DFT results

Within r2SCAN+SOC, Hf₂RhGa (P4/mmm, no. 123) is found to have a density of states within about 0.2 eV of the Fermi level of 0.779 states/eV per atom and a mean Fermi velocity of 4.121 10⁵ m/s.

Within r2SCAN+D3(BJ), As₂Te₅ (C2/m, no. 12) is found to have a lattice constant a of 14.01 Å, a lattice constant b of 4.006 Å, a lattice constant c of 9.487 Å, a density of 5.904 g/cm³, a mean distance to the nearest neighbour of 2.717 Å and a β of the conventional cell of 123.7 °.

Within HSEsol, CdPbAs₂ (P4̄m2, no. 115) (using the CdSnAs₂ cell parameters) is found to have a calculated band gap of 0.00 eV.

SrYPb₄ (I4̄m2, no. 119) was studied in r2SCAN+SOC, where its density of states within about 0.2 eV of the Fermi level equals 0.529 states/eV per atom.

SrCu₂In₂ (I4/mmm, no. 139) (using the SrIr₂In₂ cell parameters) was studied in HSEsol, where its calculated band gap equals 0.00 eV.

Within r2SCAN meta-GGA, Hf₃Bi (Pm3̄n, no. 223) is found to have a volume of 22.2 Å³/atom.

Within DFT-LDA, AgAuS (P2₁/m, no. 11) is found to have a calculated smallest direct gap of 0.161 eV.

Within HSE06 hybrid DFT, ZrVSn (P4/nmm) (on the lattice of ZrTiSn) is found to have a density of states within about 0.2 eV of the Fermi level of 0.435 states/eV per atom.

TaRhCo (P6₃/mmc, no. 194) (-1.5% (0001) biaxial strain) was studied in HSE06 hybrid DFT, where its lowest optical phonon at the zone centre (negative if imaginary) equals 73.40 cm⁻¹.

Al₃BSb₂As₂ (Amm2, no. 38) was studied in r2SCAN meta-GGA, where its density equals 4.277 g/cm³, its mean distance to the nearest neighbour equals 2.373 Å, its lattice constant a equals 4.026 Å, its lattice constant b equals 8.122 Å, its lattice constant c equals 11.52 Å and its mean distance from Sb to its nearest neighbour equals 2.317 Å.

Al₂Se₅ (C2/m, no. 12) (ε_[010] = -2%, uniaxial) was studied in HSE06+D3(BJ) (remark: doubtful: the k-points may have missed a band edge, or a crossing of bands), where its calculated band gap equals 2.12 eV.

Mg₂Cd₂Hg₂Te₃S₃ (C2, no. 5) was studied in DFT (PBEsol), where its formation energy equals -0.58 eV/atom.